| Formula | Symmetry | System | Method | Remark | Result |
|---|---|---|---|---|---|
| gamma-InSe | R3m | germanium substituting for selenium, on the 3a site with 3 In neighbours at a mean 2.65 Å | G0W0 from r2SCAN + r2SCAN+rVV10 relaxation energies | a charge may not be stable; not converged with the cell's size; not checked against measurements | ε(1-/2-) − Ev 1.29 eV |
| cubic Mo | Im3̄m | off-center O on Mo's site | PBEsol + defect scattering theory | - | specific residual resistivity (dilute limit) 8.01 μΩ cm per at.% |